[mBJ] cadmium dolomite (Mg0.5Cd0.5CO3), ε_[11-20] = -1.5%, uniaxial: calculated band gap = 6.37 eV
[r2SCAN] SnSi4Ge4C (Cm), under biaxial strain of +0.75% in the (100) plane: total energy per atom referenced to zero strain = 1.320 meV/atom, direction-averaged in-plane stress σip (positive for tension) = 1.414 GPa
[PET-OMat-S (machine-learned potential)] Pt5TiP (P4/mmm): formation energy = -0.70 eV per atom
[r2SCAN] ordered AlAs0.375Sb0.625 (R3m), R3m ordering, 12% unlike pairs: cell volume per atom = 27.0 A^3/atom
[SCAN+rVV10] CaCuAs (P-6m2): N(E) within ~0.2 eV of EF = 0.257 states/eV per atom, Fermi-surface average of vF = 4.233 10⁵ m/s
[r²SCAN+SOC] SnRh2Ba (P63/mmc), under biaxial strain of -3% in the (10-10) plane: N(E) within ~0.2 eV of EF = 0.623 states/eV per atom
[WC] ZnPt (Pmmn): N(E) within ~0.2 eV of EF = 0.323 states/eV per atom, Fermi-surface average of vF = 7.986 10⁵ m/s
[r2SCAN] Rh2FeS4 (P-1), ε_[001] = +1%, uniaxial: maximum atom-resolved spin moment = 3.308 μ_B, total energy per atom referenced to zero strain = 0.694 meV/atom, uniaxial stress (tension positive) = 1.361 GPa
[r²SCAN+rVV10] Pb4SnS3Te2 (R3m): effective mass of electrons = 0.15 mₑ
[r2SCAN] Au2Cs3I (P4/mmm): mh* (harmonic average over directions) = 0.410 mₑ, isotropic shear modulus μ (Hill approximation) = 7.96 GPa, E_Hill = 19.85 GPa, elastic stiffness coefficient c11 = 24.00 GPa, elastic stiffness coefficient c12 = 7.89 GPa
[PBEsol] MgCa (Pm-3m): N(E) within ~0.2 eV of EF = 0.914 states/eV per atom, Fermi-surface average of vF = 5.324 10⁵ m/s, isotropic shear modulus μ (Hill approximation) = 14.57 GPa, E_Hill = 36.98 GPa, elastic stiffness coefficient c11 = 34.21 GPa, elastic stiffness coefficient c12 = 22.92 GPa
[HSE06] Co5Zr (F-43m): N(E) within ~0.2 eV of EF = 0.769 states/eV per atom, spin polarisation of the electronic states near the Fermi level = -41.33 %, maximum atom-resolved spin moment = 1.956 μ_B
[r2SCAN] AlAuSc (P-62c), +1.6% equibiaxial strain in (10-10), other strain components zero (remark: doubtful: the k-mesh, or the interpolation on it, may be too coarse): total energy per atom referenced to zero strain = 7.354 meV/atom
[MS2] InSbTe2 (C2/m) (remark: doubtful: it includes the strain energy of another functional's geometry): formation energy = -0.09 eV per atom
[MACE-MPA-0 (machine-learned potential)] Ir4Cr4Mn (Imm2) (remark: not the ground state): formation energy = -0.10 eV per atom
[r2SCAN] Pd5VAs (P4/mmm): formation energy = -0.37 eV per atom
[PET-OMAD-S (machine-learned potential)] CuPdCa2P2 (P-6m2), under biaxial strain of +2% in the (0001) plane: total energy per atom referenced to zero strain = 9.949 meV/atom, direction-averaged in-plane stress σip (positive for tension) = 4.087 GPa
[PBEsol+SOC] CoBa2SeO6 (Fm-3m): N(E) within ~0.2 eV of EF = 0.664 states/eV per atom, maximum atom-resolved spin moment = 2.488 μ_B, largest absolute orbital contribution to an atom's magnetic moment = 0.352 μ_B
[PET-OMat-S (machine-learned potential)] CuSi2 (Fm-3m): formation energy = 0.20 eV per atom
[r2SCAN] Zr6CSb (R-3): compression modulus = 112 GPa
[PBEsol] AlNi3 (Cmmm): formation energy = -0.37 eV per atom [experiment: AlNi3 (Pm-3m): formation enthalpy -153 kJ/mol (298 K, Knudsen effusion mass spectrometry)]
[PBEsol] Cu2Pd8Fe (C2/m): cell volume per atom = 13.8 A^3/atom
[HSE06] C20H14MnS10 (P-1): maximum atom-resolved spin moment = 3.817 μ_B
[HSE03] SnIn2Cu4Ca (R-3m), fixed CaPd4In2Sn cell: calculated band gap = 0.00 eV
[r2SCAN] Ir6WTa (P-6m2), under biaxial strain of -1% in the (0001) plane: N(E) within ~0.2 eV of EF = 0.457 states/eV per atom, total energy per atom referenced to zero strain = 7.271 meV/atom, direction-averaged in-plane stress σip (positive for tension) = -7.668 GPa
[PBEsol] Pb3BaS4 (Cmmm) (remark: without LO-TO splitting): highest-frequency Γ mode without LO–TO splitting = 251 cm⁻¹
[PBEsol] Pt2FeB (Pnma), fixed FeCo2B cell: magnetization M = 0.34 μ_B/atom
[SevenNet-l3i5 (machine-learned potential)] cubic perovskite PbBaO3: formation energy = -1.68 eV per atom
[MACE-MPA-0 (machine-learned potential)] W2CoPt2Ni (P4mm): isotropic shear modulus μ (Hill approximation) = 119.4 GPa, E_Hill = 313.3 GPa, elastic stiffness coefficient c11 = 452.3 GPa, elastic stiffness coefficient c12 = 184.2 GPa, elastic stiffness coefficient c13 = 212.5 GPa, elastic stiffness coefficient c33 = 379.9 GPa
[PBEsol] Pd3CoMn2 (Cmmm): crystal density = 9.921 g cm⁻³, mean nearest-neighbour distance = 2.627 Å, lattice parameter a = 3.844 Å, b-axis lattice constant = 11.59 Å, lattice parameter c = 3.668 Å, mean Pd-site bond distance (CN = 12) = 2.682 Å
[HSE06] CrV2Te6 (C2/m): calculated band gap = 0.00 eV
[r²SCAN+D3(BJ)] Ge2H2Cl4 (P21/c): cell volume per atom = 23.5 A^3/atom